When Sr4RuNbO8 (Cmmm, No. 65) is calculated with r²SCAN, the main component Vzz of the EFG tensor at Ru is -17.5 ×10²¹ V/m², the (Vxx − Vyy)/Vzz at the Ru site is 0.22, the Ru quadrupolar coupling constant CQ (absolute value) is 195 MHz, the highest ν_NQR(Ru) is 57.8 MHz, the main component Vzz of the EFG tensor at Nb is 3.41 ×10²¹ V/m² and the (Vxx − Vyy)/Vzz at the Nb site is 0.19. When BaPd2GaSb (P4/nmm) is calculated with r²SCAN, the main component Vzz of the EFG tensor at Ba is -3.12 ×10²¹ V/m², the (Vxx − Vyy)/Vzz at the Ba site is 0.00, the Ba quadrupolar coupling constant CQ (absolute value) is 17.8 MHz, the highest ν_NQR(Ba) is 8.90 MHz, the main component Vzz of the EFG tensor at Ga is 7.54 ×10²¹ V/m² and the (Vxx − Vyy)/Vzz at the Ga site is 0.00. We ran r²SCAN on Hf3MoC4 (R-3m, No. 166) and found that its main component Vzz of the EFG tensor at Mo is -7.50 ×10²¹ V/m², its (Vxx − Vyy)/Vzz at the Mo site is 0.00, its Mo quadrupolar coupling constant CQ (absolute value) is 3.99 MHz and its highest ν_NQR(Mo) is 1.20 MHz. We ran r²SCAN on Cu2CdSiTeS3 (Cm, No. 8) and found that its main component Vzz of the EFG tensor at Cu is 1.70 ×10²¹ V/m², its (Vxx − Vyy)/Vzz at the Cu site is 0.22, its Cu quadrupolar coupling constant CQ (absolute value) is 9.03 MHz, its highest ν_NQR(Cu) is 4.55 MHz, its main component Vzz of the EFG tensor at Cd is 6.77 ×10²¹ V/m² and its (Vxx − Vyy)/Vzz at the Cd site is 0.37. We ran r2SCAN+U on MnRhTaO6 (P42nm, No. 102) and found that its main component Vzz of the EFG tensor at Mn is -1.92 ×10²¹ V/m², its (Vxx − Vyy)/Vzz at the Mn site is 0.65, its Mn quadrupolar coupling constant CQ (absolute value) is 15.3 MHz, its highest ν_NQR(Mn) is 4.29 MHz, its main component Vzz of the EFG tensor at Rh is 4.89 ×10²¹ V/m² and its (Vxx − Vyy)/Vzz at the Rh site is 0.53. When Fr3TlAs2 (Ibam, No. 72) is calculated with r2SCAN+rVV10, the main component Vzz of the EFG tensor at Tl is -3.09 ×10²¹ V/m², the (Vxx − Vyy)/Vzz at the Tl site is 0.61, the main component Vzz of the EFG tensor at As is -21.0 ×10²¹ V/m², the (Vxx − Vyy)/Vzz at the As site is 0.23, the As quadrupolar coupling constant CQ (absolute value) is 158 MHz and the highest ν_NQR(As) is 79.6 MHz. We ran r²SCAN on Sc2NiGa5 (I4/mmm, No. 139) and found that its main component Vzz of the EFG tensor at Sc is -1.08 ×10²¹ V/m², its (Vxx − Vyy)/Vzz at the Sc site is 0.23, its Sc quadrupolar coupling constant CQ (absolute value) is 5.74 MHz, its highest ν_NQR(Sc) is 1.22 MHz, its main component Vzz of the EFG tensor at Ni is 1.95 ×10²¹ V/m² and its (Vxx − Vyy)/Vzz at the Ni site is 0.00. We ran r²SCAN on Mg4Au5Ge (P4/mmm, No. 123) and found that its main component Vzz of the EFG tensor at Ge is -3.38 ×10²¹ V/m², its (Vxx − Vyy)/Vzz at the Ge site is 0.00, its Ge quadrupolar coupling constant CQ (absolute value) is 16.0 MHz and its highest ν_NQR(Ge) is 2.67 MHz. We ran r2SCAN+U on BaCrSbO6 (P312, No. 149) and found that its main component Vzz of the EFG tensor at Ba is -4.53 ×10²¹ V/m², its (Vxx − Vyy)/Vzz at the Ba site is 0.01, its Ba quadrupolar coupling constant CQ (absolute value) is 25.8 MHz, its highest ν_NQR(Ba) is 12.9 MHz, its main component Vzz of the EFG tensor at Cr is -12.3 ×10²¹ V/m² and its (Vxx − Vyy)/Vzz at the Cr site is 0.02. We ran r²SCAN on K3Sr2OsO6 (C2/m, No. 12) and found that its main component Vzz of the EFG tensor at Sr is 10.0 ×10²¹ V/m², its (Vxx − Vyy)/Vzz at the Sr site is 0.04, its Sr quadrupolar coupling constant CQ (absolute value) is 73.9 MHz and its highest ν_NQR(Sr) is 12.3 MHz. We ran r2SCAN+rVV10 on Rb4YAc3S8 (R-3m, No. 166) and found that its main component Vzz of the EFG tensor at Y is 1.89 ×10²¹ V/m², its (Vxx − Vyy)/Vzz at the Y site is 0.00, its main component Vzz of the EFG tensor at Ac is 17.7 ×10²¹ V/m² and its (Vxx − Vyy)/Vzz at the Ac site is 0.36. We ran r²SCAN on LaRh6Si3Sb (P-6m2, No. 187) and found that its main component Vzz of the EFG tensor at La is -8.26 ×10²¹ V/m², its (Vxx − Vyy)/Vzz at the La site is 0.00, its La quadrupolar coupling constant CQ (absolute value) is 41.2 MHz, its highest ν_NQR(La) is 8.82 MHz, its main component Vzz of the EFG tensor at Si is 2.82 ×10²¹ V/m² and its (Vxx − Vyy)/Vzz at the Si site is 0.32. When PtGeBi (P213) is calculated with r²SCAN, the main component Vzz of the EFG tensor at Ge is 5.71 ×10²¹ V/m², the (Vxx − Vyy)/Vzz at the Ge site is 0.00, the Ge quadrupolar coupling constant CQ (absolute value) is 27.1 MHz, the highest ν_NQR(Ge) is 4.51 MHz, the main component Vzz of the EFG tensor at Bi is 4.47 ×10²¹ V/m² and the (Vxx − Vyy)/Vzz at the Bi site is 0.00. We ran r2SCAN+rVV10 on PuHBr2 (P63/mmc, No. 194) and found that its main component Vzz of the EFG tensor at H is -0.48 ×10²¹ V/m², its (Vxx − Vyy)/Vzz at the H site is 0.10, its H quadrupolar coupling constant CQ (absolute value) is 0.033 MHz, its highest ν_NQR(H) is 0.026 MHz, its main component Vzz of the EFG tensor at Br is 4.42 ×10²¹ V/m² and its (Vxx − Vyy)/Vzz at the Br site is 0.14. When Sc5MnCo6 (Immm, No. 71) is calculated with r²SCAN, the main component Vzz of the EFG tensor at Mn is -0.45 ×10²¹ V/m², the (Vxx − Vyy)/Vzz at the Mn site is 0.82, the Mn quadrupolar coupling constant CQ (absolute value) is 3.63 MHz and the highest ν_NQR(Mn) is 0.988 MHz. We ran r2SCAN+rVV10 on alpha-Sb5O7I and found that its main component Vzz of the EFG tensor at I is 5.38 ×10²¹ V/m², its (Vxx − Vyy)/Vzz at the I site is 0.45, its I quadrupolar coupling constant CQ (absolute value) is 89.5 MHz and its highest ν_NQR(I) is 25.9 MHz. When ordered BaGe0.5Si1.5 (Fmmm, No. 69) is calculated with r²SCAN, the main component Vzz of the EFG tensor at Ge is -12.0 ×10²¹ V/m², the (Vxx − Vyy)/Vzz at the Ge site is 0.39, the Ge quadrupolar coupling constant CQ (absolute value) is 56.7 MHz and the highest ν_NQR(Ge) is 9.32 MHz. We ran r²SCAN on SrIrIn6 (Pmma, No. 51) and found that its main component Vzz of the EFG tensor at Sr is 2.57 ×10²¹ V/m², its (Vxx − Vyy)/Vzz at the Sr site is 0.11, its Sr quadrupolar coupling constant CQ (absolute value) is 19.0 MHz and its highest ν_NQR(Sr) is 3.16 MHz. We ran r2SCAN+rVV10 on Rb2Y2TiSe6 (C2/m, No. 12) and found that its main component Vzz of the EFG tensor at Ti is -0.70 ×10²¹ V/m², its (Vxx − Vyy)/Vzz at the Ti site is 0.61, its Ti quadrupolar coupling constant CQ (absolute value) is 4.18 MHz and its highest ν_NQR(Ti) is 0.861 MHz. We ran r²SCAN on Pd(PO4)(OH) (P-1, No. 2) and found that its main component Vzz of the EFG tensor at H is 2.95 ×10²¹ V/m², its (Vxx − Vyy)/Vzz at the H site is 0.16, its H quadrupolar coupling constant CQ (absolute value) is 0.204 MHz, its highest ν_NQR(H) is 0.161 MHz, its main component Vzz of the EFG tensor at P is 1.65 ×10²¹ V/m² and its (Vxx − Vyy)/Vzz at the P site is 0.41. We ran r²SCAN on NiGaIO6 (P-31c, No. 163) and found that its main component Vzz of the EFG tensor at Ni is -0.52 ×10²¹ V/m², its (Vxx − Vyy)/Vzz at the Ni site is 0.00, its Ni quadrupolar coupling constant CQ (absolute value) is 2.04 MHz, its highest ν_NQR(Ni) is 1.02 MHz, its main component Vzz of the EFG tensor at Ga is 2.79 ×10²¹ V/m² and its (Vxx − Vyy)/Vzz at the Ga site is 0.00. We ran r²SCAN on NiPdIn4 (I4/mcm) and found that its main component Vzz of the EFG tensor at Ni is -0.76 ×10²¹ V/m², its (Vxx − Vyy)/Vzz at the Ni site is 0.00, its Ni quadrupolar coupling constant CQ (absolute value) is 2.97 MHz, its highest ν_NQR(Ni) is 1.48 MHz, its main component Vzz of the EFG tensor at Pd is -3.09 ×10²¹ V/m² and its (Vxx − Vyy)/Vzz at the Pd site is 0.00. We ran r²SCAN on Sc4Ag3In (R-3m, No. 166) and found that its main component Vzz of the EFG tensor at In is -1.53 ×10²¹ V/m², its (Vxx − Vyy)/Vzz at the In site is 0.00, its In quadrupolar coupling constant CQ (absolute value) is 28.6 MHz and its highest ν_NQR(In) is 4.76 MHz. We ran r²SCAN on Zr3Ni6Si2 (Im-3m) and found that its main component Vzz of the EFG tensor at Zr is 1.46 ×10²¹ V/m², its (Vxx − Vyy)/Vzz at the Zr site is 0.00, its Zr quadrupolar coupling constant CQ (absolute value) is 6.20 MHz, its highest ν_NQR(Zr) is 1.86 MHz, its main component Vzz of the EFG tensor at Ni is -1.33 ×10²¹ V/m² and its (Vxx − Vyy)/Vzz at the Ni site is 0.72.